crystal	space group	method	remark	result
Cs2TeBr4Cl2	I4/mmm	r2SCAN+rVV10	-	m* of holes parallel to the (001) plane 0.98 mₑ; c-axis hole effective mass 29 mₑ
F6 Li2 Pb1	P-31m	r2SCAN shifted to the HSE06 gap	-	n(0) 1.56; high-frequency dielectric constant 2.43; RI at 589 nm 1.58; static electronic birefringence 0.002; birefringence at 589 nm 0.002; V_d 45
orthorhombic ErCoO3	-	HSE06 hybrid DFT	4f levels left out	theoretical bandgap energy 3.21 eV
Bi2 Ca1 F8	I4/mmm	r2SCAN shifted to the HSE06 gap with spin–orbit coupling	-	n(0) 1.70; high-frequency dielectric constant 2.90; RI at 589 nm 1.73; static electronic birefringence 0.033; birefringence at 589 nm 0.036; V_d 33
maghrebite (MgAl2(AsO4)2(OH)2·8H2O)	-	r2SCAN meta-GGA	-	minimum H–O interatomic distance 0.97 Å; minimum As–O interatomic distance 1.68 Å; minimum Al–O interatomic distance 1.85 Å; minimum Mg–O interatomic distance 2.06 Å
ordered Na0.8Li0.2At	R-3m	r2SCAN+rVV10 shifted to the HSE06 gap	-	n(0) 2.02; high-frequency dielectric constant 4.07; RI at 589 nm 2.10; static electronic birefringence 0.001; birefringence at 589 nm 0.001; V_d 17
Ge1 O5 Sr3	P-43m	r2SCAN meta-GGA	-	energy offset between the first and second valence bands 0.00 eV
Cu3 La4 Rh1	Pmm2	r2SCAN meta-GGA	metallic, and in good metals electrons carry most of the heat	ratio of bulk modulus to shear modulus 5.05; longitudinal acoustic velocity 3.16 km s⁻¹; speed of sound (transverse waves) 1.25 km s⁻¹; v_m 1.42 km s⁻¹; Debye temperature (Θ_D) 145 K; minimum lattice thermal conductivity 0.37 W m⁻¹ K⁻¹
Cr1 Pt1 Zn2	Fm-3m	r2SCAN meta-GGA	-	Cr 3d orbital occupancy per atom 5.2; centre of gravity of the occupied Cr 3d states with respect to the Fermi energy -1.92 eV; Pt 5d orbital occupancy per atom 9.3; centre of gravity of the occupied Pt 5d states with respect to the Fermi energy -3.60 eV; Zn 3d orbital occupancy per atom 10; centre of gravity of the occupied Zn 3d states with respect to the Fermi energy -7.47 eV
Au5 Ni1	Cmmm	r2SCAN meta-GGA	-	size of the spin moment per nickel atom with spin-orbit interaction included 0.35 Bohr magnetons
CeTeS	Pnma	r2SCAN+rVV10	-	heat of formation -1.78 eV/atom
In1 La2	Pnma	r2SCAN meta-GGA	-	on-site magnetic moment m_In -0.06 Bohr magnetons